First-principles data

r²SCAN+U predicts that RbNa2UBr6 [R3] has a volume magnetization μ0M of 0.099 T.
r²SCAN+U+rVV10 predicts that Cl6K2MnRb [P21/c] has a volume magnetization μ0M of 0.16 T.
r2SCAN gives B8FeV11 [P2/m] a volume magnetization μ0M of 0.11 T and an electron spin polarisation at εF of 29 %.
r2SCAN predicts that D88 Si3V5 has a volume magnetization μ0M of 0.21 T and an electron spin polarisation at εF of -3 %.
r²SCAN+U predicts that Ni4AmO8 [C2/m] has a volume magnetization μ0M of 0.68 T.
r2SCAN gives Fe13Ir3 [Amm2] a volume magnetization μ0M of 2.25 T and an electron spin polarisation at εF of 5 %.
r²SCAN+U gives FeLi2O6Os [R3] a volume magnetization μ0M of 0.48 T and an electron spin polarisation at εF of -100 %.
r2SCAN predicts that Pu3Cl3F5 [P-62m] has a volume magnetization μ0M of 0.72 T and an electron spin polarisation at εF of 100 %.
r2SCAN predicts that Fe3Pt2Rh3 [Pmmm] has a volume magnetization μ0M of 0.34 T and an electron spin polarisation at εF of 7 %.
r²SCAN+U predicts that MnO6P2 [C2/c] has a volume magnetization μ0M of 0.25 T.
r²SCAN+U predicts that Mo4O12Pa [I4/mmm] has a volume magnetization μ0M of 0.26 T and an electron spin polarisation at εF of 100 %.
r²SCAN+U gives F6KRbU [P-31c] a volume magnetization μ0M of 0.12 T.